Calculated properties

Formula & Symmetry & Method & Remark & Magnetization M [μB per atom] \\
\hline
Al2NiTi & Cmcm & r²SCAN+rVV10 & the magnetic order is undecided & 0.0 \\
Sn16Cd8Mg8P31N & P1 & HSEsol & - & 0.0 \\
Li3GaF6 & Ia-3 & r²SCAN+rVV10 & - & 0.0 \\
tetragonal BaC2 & I4/mmm & DFT-r2SCAN & - & 0.0 \\
MoO3 (molybdic anhydride) & Pnma & DFT-HSE06 & - & 0.0 \\
Ge2Ru3O10 & P21/c & DFT-r2SCAN & - & 0.0 \\
RbMnZnAs2 & Cccm & DFT-r2SCAN & - & 0.0 \\
Bi2Ca2O7 & Fd-3m & DFT-r2SCAN & the magnetic order is undecided & 0.0 \\
V2PrK2RbO8 & P-3m1 & DFT-r2SCAN & 4f moments left out & 0.0 \\
ScCu3O6 & C2/m & r²SCAN+U+rVV10 & - & 0.0 \\
In3Ru4Zr6 & I4/mmm & DFT-PBEsol & - & 0.0 \\
IrSi64 & R-3m & DFT-r2SCAN & - & 0.0 \\
ThGe3 & Cmcm & DFT-r2SCAN & - & 0.0 \\
CsKGa2O(BO3)2 & P-31c & DFT-r2SCAN & - & 0.0 \\
Cu2Ni3 & C2/m & DFT-PBEsol & the magnetic order is undecided & 0.0 \\
AgAu2Sc2InO6 & C2/m & DFT-r2SCAN & - & 0.0 \\
KCdCl3 (potassium trichlorocadmate) & Pnma & r²SCAN+rVV10 & - & 0.0 \\
(NH4)6Tl3Mg8OsF27 & R-3 & DFT-HSE06 & - & 0.0 \\
CdHg8PbTl2Rb4S16 & F222 & r²SCAN+rVV10 & - & 0.0 \\
Zr3Te2 & I4/mmm & DFT-r2SCAN & - & 0.0 \\
LiZr2Sn3TaO13 & P21 & DFT-HSE06 & - & 0.0 \\
Cs4TiO4 (cesium orthotitanate) & P4_2/nmc & DFT-r2SCAN & - & 0.0 \\
Ga4HgAs4Se & R3m & r²SCAN+rVV10 & - & 0.0 \\
Mo6HfS14Br6Cl6 & R-3m & r²SCAN+D4 & - & 0.0 \\